DFT results

Formula & Case & Method & Average B–N bond length over 3 bonds to the defect B [Å] & Average Be–N bond length over 3 bonds to the defect Be [Å] \\
\hline
AlN & B substitutional on Al next to a Be substitutional on Al, q = 0, point group C1 & PBEsol at r2SCAN's lattice & 1.625 & 1.705 \\